Simulation summary

With HSE06-D3(BJ)//r2SCAN+rVV10 with a ωB97M-V cluster correction, we obtain for the reaction SnCl2(g) → SnCl2* (addition to dangling bonds; the Sn atom bridges the two sites) at the two atoms of one dimer (bare Ge and bare Ge) on otherwise H-passivated Ge(001)-2×1 surface (cell cross-section 2.56 nm² parallel to the surface) (remark: not checked against measurements) a reaction energy (from the separated reactants to the product) of -1.09 eV.
With ωB97M-V/SMD//B3LYP-D4, we obtain for the aqueous cleavage of the Si-N bond of Si(NH2)(OH)2-N(SiH3)2 (a cluster model of silicon nitride) by HF2⁻ with NH4⁺ (3 further explicit waters, etchant at 1 mol/L, its parts already together, associative path) (remark: this method missed its lab check) a Gibbs energy of the reactant complex relative to the separated reactants (25 °C) of 8.5 kJ/mol, a Gibbs energy of the first transition state relative to the separated reactants (Si-F forms, 25 °C) of 22.7 kJ/mol, a Gibbs energy of the first intermediate relative to the separated reactants (adduct, 25 °C) of -20.8 kJ/mol, a Gibbs energy of the second transition state relative to the separated reactants (Si-F forms, 25 °C) of 13.1 kJ/mol, a Gibbs energy of the second intermediate relative to the separated reactants (adduct, 25 °C) of -23.0 kJ/mol and a Gibbs energy of the third transition state relative to the separated reactants (H transfer, 25 °C) of -0.1 kJ/mol.
Calculations on Ru substituting for Zr in orthorhombic perovskite PbZrO$_{3}$ (#55) with DFT (r2SCAN) yield a Bader charge of the Ru atom (defect charge +4) of 2.37 e, a Bader charge of the Ru atom (defect charge +3) of 2.31 e, a Bader charge of the Ru atom (defect charge +2) of 2.22 e, a Bader charge of the Ru atom (defect charge +1) of 2.13 e, a Bader charge of the Ru atom (defect charge 0) of 1.87 e and a Bader charge of the Ru atom (defect charge -1) of 1.56 e.
Calculations on a single Na atom adsorbed on Ni(111) with r2SCAN+rVV10 (remark: this method missed its lab check on barriers; a barrier under about 0.01 eV isn't resolved) yield a hopping diffusion barrier in the easiest direction of 0.005 eV.
Calculations on a 3-atom Fe cluster on monolayer 1T-PtSe2 (unreacted with the surface) with rev-vdW-DF2 (remark: the same calculation in r2SCAN+rVV10 missed its lab check; rests on an intact structure that is metastable against reacting with the surface) yield an energy of the heaped or upright form less the flat-lying form of 0.36 eV.
With PBEsol on HSE06 geometries, we obtain for the complex formed by Ba substituting for Hf and S substituting for O in monoclinic HfO$_{2}$ (#14) (S = 1/2 center of charge -1 and roughly C1 symmetry, on the O site coordinated by 3 Hf at 2.08 Å on average) (remark: this charge is never the stable one) a net spin on all the Ba atoms of 0.03 electrons, a net spin on all the Hf atoms of 0.02 electrons, a net spin on all the O atoms of 0.44 electrons and a net spin on all the S atoms of 0.51 electrons.
With DFT-PBEsol, we obtain for the band of the N-H stretch of hydrogen-bonded NH bonded to three Al (one mode per cell) at the reacting site after the step N-H* + N-Hf(NH2)3* → (N)2Hf(NH2)2* + NH3 (earlier: HfCl4 binds at N-H and loses Cl as HCl, then NH3 replaces the grafted group's Cl with NH2, releasing HCl (three times)) on NH$_{2}$/H-terminated AlN(10-10) (one NH$_{2}$ on each surface Al, one H on each surface N) (cell covering 0.9 square nanometres) (remark: the product may have lower forms) a harmonic wavenumber of 2978 cm-1.
With DFT (r2SCAN), we obtain for the (111) surface plane of NiGa (#221) (slab thickness 16.6 Å, stepped termination, in-plane cell 4.07 Å × 7.05 Å) a work function of 4.65 eV.
Calculations on a shorted capacitor of polar (Pca21) Hf0.5Zr0.5O2 (001) between Ti-ended TiN(111) electrodes (8 cation planes thick, ordered alloy, rock-salt TiN strained to fit the film, abrupt single-domain model, polarization counted from cubic fluorite, with 1/2 O removed and 1/2 F added for each outermost cation at its top interface, polarized away from the top interface) with RPBE on r2SCAN+rVV10 geometries (remark: the same calculation in HSE06 missed its lab check; the film became distorted at an interface) yield an electron barrier (interface that the polarization points away from) of 0.82 eV, an electron barrier (interface that the polarization points toward) of 0.34 eV, a hole barrier (interface that the polarization points away from) of 3.31 eV and a hole barrier (interface that the polarization points toward) of 3.78 eV.
Calculations on an isolated 1.13 nm thick (110) slab of CoSi$_{2}$ (#225) (slab of 6 atomic layers, ordered N adlayer (5 atoms/nm²) on the top surface) with RPBE on rescaled r2SCAN geometries (remark: not checked against measurements) yield an adsorption energy per N atom (against ½ N2, negative if bound, without zero-point energy) of 0.32 eV.
Calculations on a regular As-As bond with added 2 F near the interface of Al2O3 on As-terminated GaAs(001) (1.0 Å into the GaAs from interface 1, the upper As-terminated (001) face of GaAs against Al2O3) with HISS (remark: one site in one model; not checked against measurements) yield a binding energy (positive if bound) relative to 2 free F atoms (charge 0 before and after) of 8.67 eV.
With r2SCAN+rVV10, we obtain for antipolar o-HfO$_{2}$ (Pbca) with 3.12% of cation sites occupied by Si and 3.12% by Ce (σ = 0, single SQS configuration, Hf$_{30}$SiCeO$_{64}$) (remark: not checked against measurements) an energy relative to the polar Pca21 phase of -4.2 meV per formula unit.
Calculations on Sr substituting for Al in CuAu-I Ga$_{0.5}$Al$_{0.5}$As (ordered alloy) with hybrid DFT (HSE06) (remark: not checked against measurements) yield a transition level above valence band (0/-1) of 0.60 eV and a transition level below conduction band (0/-1) of 1.25 eV.
Calculations on a vacant In site at the P-core 90° Shockley partial dislocation in InP (#216) (Burgers vector 1/6⟨112⟩, line along ⟨110⟩, glide plane (111), core structure: glide set, with the double-period reconstruction, one defect per 16.7 Å of line) with DFT (r2SCAN) (remark: a neighbour fills the vacancy at the core or in the bulk) yield a distance of its best site from the core's centre (charge -1) of 0.8 Å.
With r2SCAN molecular dynamics, we obtain for one impact of a neutral 25 eV Ar atom on α-quartz SiO$_{2}$(0001) (9.7 geminal silanols per nm²) with 6.3 OH per nm² replaced by F (incident along the normal, aimed at a point 0.1 Å from the highest Si atom, on a line that passes 1.10 Å from F 0.1 Å above the top and 1.50 Å from O 0.4 Å below the top, slab at 0 K, depths below the host's highest atom, negative above it) (remark: the total energy wasn't well conserved; one trajectory, not a mean) a kinetic energy of the projectile (at 81.1 fs) of 1.09 eV, a kinetic energy of the projectile (at 108.1 fs) of 1.13 eV, a kinetic energy of the projectile (at 135 fs) of 1.16 eV, a kinetic energy of the projectile (at 160.3 fs) of 1.17 eV and a kinetic energy of the projectile (at 186.3 fs) of 1.17 eV.
With r2SCAN+rVV10, we obtain for a surface Al atom (bonded to 5 O; 1.6 Å below the adsorbate-free surface's top heavy atom) beside reacted BCl3 (split into BCl2 (on O) and Cl (on Al)) on OH-terminated α-Al$_{2}$O$_{3}$(0001) with terminal and bridging OH densities of 5.1 and 5.1 nm⁻², respectively (adsorbate coverage of 0.73 per nm²) (remark: other products may be lower) a shortest bond length Al-O of 1.75 Å and a longest bond length Al-O of 2.04 Å.